compound	space group	functional	ΔHf [eV atom⁻¹]
BaYCuTe3	Cmcm	vdW-DF3-opt1	-1.3